First-principles data

| Formula | Symmetry | Case | Theory | Remark | Result | experiment |
|---|---|---|---|---|---|---|
| CaMg4Pd2 | P42/mnm | (001) surface, 4.4 Å thick film | r²SCAN+rVV10 | - | vacuum work function 3.39 eV | - |
| Co3Sn2Se2 | R-3m | - | PBEsol+DMFT | - | largest long-lived d-shell local moment in the paramagnetic state 0.249 Bohr magnetons; maximum equal-time d-shell moment 1.397 Bohr magnetons | - |
| YBiO4 | I41/amd | - | r2SCAN | doubtful | reciprocal of the direction-averaged inverse hole effective mass 1.303 m_0 | - |
| Nb5Mo | P4/mmm | - | HISS | - | density of states N(E) averaged over approximately EF ± 0.2 eV 0.967 states/eV per atom | - |
| ordered Hf1.5Zr0.5BiP | P3m1 | - | WC | - | density of states N(E) averaged over approximately EF ± 0.4 eV 0.332 states/eV per atom | - |
| Cs2GeI4 | I4/mmm | (100) surface, 11.6 Å film | HSE06 | - | CBM depth below vacuum 3.45 eV | - |
| Na2ZnSiSe4 | I-4 | - | vdW-DF3-opt1 | doubtful: it includes the strain energy of another functional's geometry | formation energy from the elements -0.79 eV atom⁻¹ | - |
| MgPb3S3Se | Cm | (010) surface, 10.2 Å thick film | PBEsol+SOC | - | ionization energy 4.74 eV | - |
| Mg2HgSe3 | Cc | (010) surface, 12.7 Å thick film | r2SCAN | - | theoretical lowest direct band-gap energy E_dir 2.057 eV | - |
| HfPdNiAl | P-6m2 | (11-20) surface, 6.2 Å film | LDA | doubtful: it includes the strain energy of another functional's geometry | surface energy 2.37 J/m^2 | - |
| ordered Ga0.75Al0.25P0.5Sb0.5 | Cmm2 | neutral Ga vacancy (site 1 of 2), 32-atom supercell, referenced to the pure elements | r2SCAN | - | ΔEf 2.68 eV | - |
| strontium stannate (SrSnO3) | P21/m | - | r²SCAN+D3(BJ)-ATM | - | theoretical widest gap in the density of states around EF 2.853 eV; theoretical E_gap (HOMO-LUMO) 2.853 eV | SrSnO3 (Pnma): band gap = 4.16 eV |